{"compound": "non-crystalline HfF4", "system": "reaction Hf* + 4 F* + 3 Zn(C2H5)2(g) → Hf vacancy + HfF(C2H5)3(g) + 3 ZnF(C2H5)(g) at a top Hf atom (originally bonded to 6 F), 1.39 nm² supercell", "method": "r2SCAN+rVV10", "remark": "this method missed its lab check on which materials etch; one site of one small amorphous model", "overall reaction energy per atom removed [eV]": 6.51}
{"compound": "a-InGaZnO4 cooled at a rate of 3 × 10¹² K/s", "system": "Zn atom (bonded to 4 O; 3.99 Å from the defect) at interstitial H (charge -1; as a hydroxyl; nearest metals Zn at 2.5 Å, Ga at 2.7 Å, Ga at 2.8 Å, Zn at 2.8 Å and In at 2.9 Å)", "method": "HSE06 on r2SCAN geometries", "remark": "such values missed their lab check; a learned potential made the glass; metals trap two of the electrons, and in HSE06 such forms are almost never as stable as charge +1", "quadrupole coupling C_Q of ⁶⁷Zn [MHz]": -19.1}
{"compound": "gas-phase dissociation Zr(tBu)Cl3⁻ → Zr(tBu)Cl2⁻ (rearranged) + Cl", "method": "ωB97M-V//ωB97X-D3(BJ)", "remark": "not checked against measurements; a ground state's spin is unsure; spin-contaminated", "dissociation energy at 0 K [eV]": 5.40}
{"compound": "GaN", "space_group": "P6_3mc, hexagonal", "system": "WZ, (11-20)[0001] shear loading, other σij = 0", "method": "RPBE", "remark": "the same calculation in r2SCAN missed its lab check; in r2SCAN an instability sets in before the peak", "ideal shear strength (first peak of the true stress) [GPa]": 25.3}
{"compound": "dissociation of adsorbed C2H2 into CHC* and H* on Si-terminated t-MoSi2(112) (tetragonal)", "method": "RPBE//rev-vdW-DF2", "remark": "not checked against measurements", "reaction energy (each species adsorbed separately) [eV]": -0.26}
{"compound": "gas-phase reaction MgCl(NCO)⁻ → Mg(NCO)⁻ + Cl", "method": "ωB97M-V//ωB97X-D3(BJ)", "remark": "not checked against measurements", "dissociation energy at 0 K [eV]": 4.18}
{"compound": "Br atom elimination from LuBr3 upon gas-phase electron capture to leave the LuBr2⁻ anion", "method": "B2GP-PLYP-D3(BJ)//ωB97X-D3(BJ)", "remark": "not checked against measurements", "thermochemical threshold energy at 0 K [eV]": 2.73}
{"compound": "low quartz (SiO2)", "system": "Zn_{Si} center, charge -1, spin 1/2, about C2 symmetry, nucleus: O with 1 Si at 1.59 Å and 1 Zn at 1.86 Å, with the most spin, mean of 4 alike", "method": "HSE06", "principal ¹⁷O hyperfine value (smallest in size) [MHz]": 17.8, "principal ¹⁷O hyperfine value (middle in size) [MHz]": 18.3, "principal ¹⁷O hyperfine value (largest in size) [MHz]": -78.1, "core-polarization part of the isotropic ¹⁷O hyperfine coupling [MHz]": 26.9}